Computed values

Crystal & Symmetry & System & Theory & Result \\
\hline
K2SnTe3 & Cmce & -1.5% biaxial strain in the (010) plane & DFT-PBE & longest center-to-vertex distance in the Sn coordination polyhedron 2.863 Å; (010) out-of-plane strain 0.902 % \\
monoclinic ordered Sn₀.₂₅Si₀.₂₅Ge₀.₅ & Pm, No. 6 & -2% uniaxial strain along [001] & DFT-PBEsol & longest center-to-vertex distance in the Sn coordination polyhedron 2.652 Å; strain averaged over the two transverse directions 0.459 % \\
orthorhombic HfSnS₄ & Imma, No. 74 & -1.5% biaxial strain in the (010) plane & DFT-PBE & longest center-to-vertex distance in the Sn coordination polyhedron 2.637 Å; (010) out-of-plane strain 0.821 % \\
orthorhombic ordered Sn₀.₅Ge₀.₅O₂ & Cmmm, No. 65 & -0.8% uniaxial strain along [100] & DFT-PBE & longest center-to-vertex distance in the Sn coordination polyhedron 2.104 Å; strain averaged over the two transverse directions 0.138 % \\
monoclinic SnPtS₄ & C2/m, No. 12 & -1.5% uniaxial strain along [001] & PBE+D3(BJ) & longest center-to-vertex distance in the Sn coordination polyhedron 2.581 Å; strain averaged over the two transverse directions 0.559 % \\
SnGeSi2O8 & Pm & -0.75% biaxial strain in the (100) plane & DFT (r2SCAN) & longest center-to-vertex distance in the Sn coordination polyhedron 2.072 Å; (100) out-of-plane strain 0.766 % \\
SnSiO4 & P2 & -0.75% uniaxial strain along [010] & DFT-PBEsol & longest center-to-vertex distance in the Sn coordination polyhedron 1.953 Å; strain averaged over the two transverse directions 0.104 % \\
orthorhombic Sn₂SiGeO₈ & Pmmm, No. 47 & +0.5% uniaxial strain along [100] & DFT (r2SCAN) & longest center-to-vertex distance in the Sn coordination polyhedron 2.058 Å; strain averaged over the two transverse directions -0.171 % \\
SnPbSSe & Pm & -1.5% uniaxial strain along [010] & rev-vdW-DF2 & longest center-to-vertex distance in the Sn coordination polyhedron 2.799 Å \\
monoclinic Ag₅CuSn₂ & Pm, No. 6 & -0.5% uniaxial strain along [100] & DFT-PBEsol & longest center-to-vertex distance in the Sn coordination polyhedron 3.028 Å; strain averaged over the two transverse directions 0.195 % \\
orthorhombic PtPdSn₈ & C222, No. 21 & -1% uniaxial strain along [100] & DFT-PBEsol & longest center-to-vertex distance in the Sn coordination polyhedron 2.790 Å; strain averaged over the two transverse directions 0.298 % \\
monoclinic SnGe₅Se₂Te₄ & Cm, No. 8 & -2% uniaxial strain along [001] & DFT-PBE & longest center-to-vertex distance in the Sn coordination polyhedron 3.351 Å; strain averaged over the two transverse directions 0.044 % \\
epsilon-Cu3Sn & Pmmn & -1% uniaxial strain along [001] & DFT-PBEsol & longest center-to-vertex distance in the Sn coordination polyhedron 2.739 Å; strain averaged over the two transverse directions 0.343 % \\
Pb2Sn4S3Se3 & P2/m & -1.6% biaxial strain in the (001) plane & DFT-PBEsol & longest center-to-vertex distance in the Sn coordination polyhedron 2.922 Å; (001) out-of-plane strain 1.730 % \\
monoclinic In₆Sn & C2/m, No. 12 & +0.75% biaxial strain in the (001) plane & DFT-PBEsol & longest center-to-vertex distance in the Sn coordination polyhedron 3.434 Å; (001) out-of-plane strain -0.535 % \\
Sn2S3Se & Imm2 & - & DFT (r2SCAN) & longest center-to-vertex distance in the Sn coordination polyhedron 2.700 Å \\
PdAuSn8 & C222 & +1.5% biaxial strain in the (001) plane & DFT-PBEsol & longest center-to-vertex distance in the Sn coordination polyhedron 3.086 Å; (001) out-of-plane strain -1.528 % \\
Sn2SiS4 & P21/c & +4.5% uniaxial strain along [010] & rev-vdW-DF2 & longest center-to-vertex distance in the Sn coordination polyhedron 2.833 Å; strain averaged over the two transverse directions -1.144 % \\
Au9HgSn2 & C2 & +2% biaxial strain in the (001) plane & DFT (r2SCAN) & longest center-to-vertex distance in the Sn coordination polyhedron 3.314 Å; (001) out-of-plane strain -2.488 % \\
orthorhombic ordered Sn₀.₁₂₅Si₀.₃₇₅Ge₀.₅ & Pmm2, No. 25 & -4.5% biaxial strain in the (001) plane & DFT (r2SCAN) & longest center-to-vertex distance in the Sn coordination polyhedron 2.566 Å; (001) out-of-plane strain 3.353 % \\
monoclinic SnWO₅ & Pm, No. 6 & -2.4% uniaxial strain along [100] & DFT-PBEsol & longest center-to-vertex distance in the Sn coordination polyhedron 2.141 Å; strain averaged over the two transverse directions 0.348 % \\
monoclinic Ag₃Cu₉Sn₄ & Pm, No. 6 & +1.5% uniaxial strain along [001] & DFT-PBE & longest center-to-vertex distance in the Sn coordination polyhedron 3.113 Å; strain averaged over the two transverse directions -0.495 % \\
monoclinic MgSn₂GeO₄ & Cm, No. 8 & at 2 GPa & rev-vdW-DF2 & longest center-to-vertex distance in the Sn coordination polyhedron 2.353 Å; volumetric change -5.035 % \\
monoclinic Sn₃Ge₈Si₃ & Cm, No. 8 & +2.25% uniaxial strain along [001] & DFT-PBE & longest center-to-vertex distance in the Sn coordination polyhedron 2.820 Å; strain averaged over the two transverse directions -0.584 % \\
orthorhombic Ag₁₁CuSn₄ & Pmm2, No. 25 & +1.2% biaxial strain in the (001) plane & DFT-PBE & longest center-to-vertex distance in the Sn coordination polyhedron 3.094 Å; (001) out-of-plane strain -1.394 % \\
monoclinic ordered Sn₀.₂Si₀.₃Ge₀.₅ & C2, No. 5 & -2% uniaxial strain along [100] & DFT-PBEsol & longest center-to-vertex distance in the Sn coordination polyhedron 2.633 Å; strain averaged over the two transverse directions 0.514 % \\
monoclinic TiSnS₂Se₂ & P2/m, No. 10 & -3% biaxial strain in the (100) plane & PBE+D3(BJ) & longest center-to-vertex distance in the Sn coordination polyhedron 2.693 Å; (100) out-of-plane strain 3.603 % \\
monoclinic SnGeSiN₄ & Pm, No. 6 & +1.5% biaxial strain in the (100) plane & DFT-PBE & longest center-to-vertex distance in the Sn coordination polyhedron 2.116 Å; (100) out-of-plane strain -1.353 % \\
Sn2Si3 & Cm & +1% biaxial strain in the (001) plane & DFT-PBEsol & longest center-to-vertex distance in the Sn coordination polyhedron 2.821 Å; (001) out-of-plane strain -0.800 % \\
Pb2TiSnO6 & Pmm2 & at 8 GPa & DFT-PBEsol & longest center-to-vertex distance in the Sn coordination polyhedron 2.054 Å; volumetric change -5.439 % \\
Sr2HfSnO6 & C2/m & at 1.5 GPa & DFT-PBE & longest center-to-vertex distance in the Sn coordination polyhedron 2.084 Å; volumetric change -0.977 % \\
orthorhombic Ag₃Cu₃Sn₂ & Pmm2, No. 25 & -1.5% biaxial strain in the (100) plane & DFT-PBEsol & longest center-to-vertex distance in the Sn coordination polyhedron 2.943 Å; (100) out-of-plane strain 1.760 % \\